formula  space group  system  method  distance from the Au atom to its nearest neighbour, As (charge +1) [Å]  distance from the Au atom to its nearest neighbour, As (charge -1) [Å]
CuAu-ordered Ga$_{0.5}$Al$_{0.5}$As  P$\bar{4}$m2, #115  Au$_{\mathrm{i}}$, chemically ordered alloy  HSE06  2.53  2.41